* InGaZnO$_{4}$ in a low-density amorphous state at 4.75 g/cm³, O atom (neighbours Ga at 1.82 Å (which has 4 O), In at 2.11 Å (5 O), In at 2.11 Å (5 O)), quenched, defect-free, sample ID 5, 1 eV broadening applied, energy calibrant: measured ZnO peak: r²SCAN with a full core hole (remark: not checked against measurements; a learned potential made the glass) peak absorption cross section at the oxygen K edge (1st peak out of 4) 0.99 Mb, O K-edge XAS peak cross-section (peak 2 of 4) 0.78 Mb, O K-edge XAS peak height (absolute cross section, 3rd of 4 peaks) 0.75 Mb, O K-edge NEXAFS peak height (absolute cross section, 4th of 4 peaks) 0.39 Mb